Computed values

TiN(100), initially bare, with N swapped for 3 F at 1.4 nm⁻², recoil ejection of TiF2 from the surface, kick along the outward normal to the group TiF2 as a whole with ligands that it shared with its neighbours, which has 4 Ti-N and 4 F-Ti bonds to the surface and whose Ti lies 1.79 Å below the highest atom, 0.71 nm² cell at 0 K by r²SCAN => mean Ti-N bond length between it and the substrate before the kick 2.11 Å, mean F-Ti bond length between it and the substrate before the kick 2.29 Å, mean r(Ti-F) in the group before the kick 2.06 Å, group Bader charge q_Bader before recoil 0.41 e, pre-kick Bader charge of the kicked Ti 1.96 e, pre-recoil average Bader net charge of the nitrogen atoms bonded to it -1.71 e